According to PBEsol on HSE06 geometries, the (Cl_O + Hᵢ) complex in monoclinic ZrO₂ in P2₁/c, no. 14 (charge -1, spin 1/2, on the O site with 3 Zr at a mean 2.09 Å, about C1 symmetry, nucleus: Zr with 7 O at 2.05 to 2.28 Å, 3.17 Å from the atom with the most spin) (remark: not checked against measurements) has a quadrupole coupling eQVzz/h of ⁹¹Zr of -9.46 MHz.